Simulation summary

GaTaO4 (space group F-43m) by TM => me* 0.76 m₀
tetragonal HfRu2Sb2 (space group I4/mmm) by PET-MAD-S 1.6 (machine-learned potential) => volume 20 Å^3/atom
monoclinic Cs2Cd2SPo2 (space group C2/m), +3% [001] uniaxial strain, lateral dimensions fixed by HSE06 => ⟨dNN⟩ 2.915 Å, minimum distance from Cs to its nearest neighbors 3.456 Å, distance from cesium to the furthest atom in its first coordination sphere 3.456 Å
Zr5Si (space group R32), on the lattice of Ti5Si by LDA+SOC => N(E) within ~0.2 eV of EF 0.857 states/eV per atom
triclinic Mg2Cd4Se3STe2 (space group P1) by PET-OMAD-S (machine-learned potential) => bulk modulus K 46 GPa
orthorhombic BaYCuS3 (space group Cmcm) by LDA => theoretical VBM–CBM gap 1.1 eV
trigonal Ba2Cd2O2SeTe (space group P3m1), using the Ba2Zn2O2SeTe cell parameters by PBEsol (remark: without LO-TO splitting) => highest Γ-point phonon frequency 525 cm-1
Ba2TaVN6 (space group Amm2) by BEEF-vdW => volume 17 Å^3/atom
tetragonal Ta2Ru3Al (space group P4/mmm) by HSE12s+SOC => N(E) within ~0.2 eV of EF 0.443 states/eV per atom
tetragonal SrNi2As2 (space group I4/mmm) by PBEsol => N(E) within ~0.2 eV of EF 0.549 states/eV per atom
orthorhombic VAu (space group Cmmm) by PET-OMAD-S (machine-learned potential) => formation energy from the elements 0.0 eV/atom
rhombohedral CuGePS (space group R3m) by PBEsol => formation energy from the elements -0.3 eV/atom
double perovskite Cs2NaScBr6 (space group Fm-3m) by r2SCAN => frequency of the lowest Γ-point optical mode (negative values denote imaginary frequencies) 18.68 cm-1, ⟨ε∞⟩ 3.103, long-wavelength refractive index n∞ averaged over polarisation directions 1.762, birefringence (ne − no) 0.000
trigonal InAl2NP2 (space group P3m1), at 8 GPa by HSE06 => theoretical Eg (direct) 1.070 eV
rhombohedral InGa3P2Sb2 (space group R3m) by PET-OMAD-S (machine-learned potential) => polycrystalline shear modulus in the Voigt-Reuss-Hill approximation 25.62 GPa, Hill-averaged Young's modulus 66.76 GPa, C11 89.06 GPa, C12 39.40 GPa, C13 34.03 GPa, C33 116.9 GPa
A7 Sb, biaxial ε∥ = +1%, (11-20) plane by vdW-DF3-opt2 => E(ε) − E(0) 1.296 meV per atom, average in-plane stress (tensile positive) 0.692 GPa
rhombohedral In4BP5 (space group R3m) by PET-OMAD-S (machine-learned potential) => polycrystalline shear modulus in the Voigt-Reuss-Hill approximation 27.26 GPa, Hill-averaged Young's modulus 72.47 GPa, C11 97.57 GPa, C12 56.29 GPa, C13 45.81 GPa, C33 153.7 GPa
Zr2Si2TeSe (space group P4mm), -1% biaxial strain in the (110) plane by HSE06 (remark: without LO-TO splitting) => highest Γ-point phonon frequency 352 cm-1
Mg2Al3GaO8 (space group R-3m) by r2SCAN => formation energy from the elements -3.0 eV/atom
tetragonal AlMoPt6 (space group P4/mmm) by PBEsol => frequency of the lowest Γ-point optical mode (negative values denote imaginary frequencies) 86.65 cm-1, phonon-induced electrical resistivity parallel to the basal plane at 300 K 27.95 μΩ cm, c-axis ρe-ph at 300 K 95.40 μΩ cm, electron-phonon coupling constant λ 0.454, electron MFP at 300 K 3.753 nm
K2YO6I (space group Fm-3m), +3% biaxial strain in the (001) plane by MACE-MPA-0 (machine-learned potential) (remark: without LO-TO splitting) => highest Γ-point phonon frequency 676 cm-1
O1-NiO2 (space group P-3m1), +1.5% shear strain between [11-20] and [0001] by HSE06+D3 => theoretical Eg (direct) 2.831 eV, E(ε) − E(0) 0.048 meV per atom, shear stress 0.003 GPa
orthorhombic ZnGe3O4 (space group Pmm2) by rVV10 => volume 16 Å^3/atom
CdSnAsSb (space group I212121) by PBEsol => frequency of the lowest Γ-point optical mode (negative values denote imaginary frequencies) 32.99 cm-1, κl,avg (300 K) 3.928 W/(m·K), isotropic average of the lattice thermal conductivity tensor at 300 K in the absence of isotopic disorder 3.961 W/(m·K)